Simulation summary

r²SCAN gives V4CP2N (P-3m1) a states at the Fermi level per eV per atom of its element (V 3d) of 0.97, a states at the Fermi level per eV per atom of its element (C 2p) of 0.074, a states at the Fermi level per eV per atom of its element (P 3p) of 0.14 and a states at the Fermi level per eV per atom of its element (N 2p) of 0.096.
r²SCAN gives Pr3Os (Pnma) a mean Bader charge (Pr) of 0.80 e and a mean Bader charge (Os) of -2.41 e.
r²SCAN predicts that Ba3Ag4Sn4 (Immm) has a colour CIELAB (L*) of 70, a colour CIELAB (a*) of 7, a colour CIELAB (b*) of 1 and a colour CIELAB (C*) of 7.
r²SCAN predicts that TiCuB (Cmcm) has a formation energy of -0.6 eV/atom.